crystal & space group & functional & result & measured \\
\hline
K8(O2)(PO4)2 & C2/m & DFT (r2SCAN) & crystal density 2.54 g/cc; cohesive energy E$_{c}$ 4.22 eV/atom & - \\
CsNO2 & Cmcm & r2SCAN+rVV10 & crystal density 3.72 g/cc; formation energy with respect to competing phases 18 meV/atom; cohesive energy E$_{c}$ 3.85 eV/atom & CsNO2 (cubic, Pm-3m): density 3.5 g/cm³ \\
NaNO2 & P21/c & DFT (r2SCAN) & crystal density 2.21 g/cc; cohesive energy E$_{c}$ 3.81 eV/atom & NaNO2 (body-centered orthorhombic, Imm2): density 2.168 g/cm³ \\
hexagonal Mn$_{3}$Hf$_{3}$BAs$_{2}$ & P$\bar{6}$2m, #189 & DFT (r2SCAN) & crystal density 10.50 g/cc; cohesive energy E$_{c}$ 5.21 eV/atom; DOS at E$_{F}$ 0.271 per eV per atom & - \\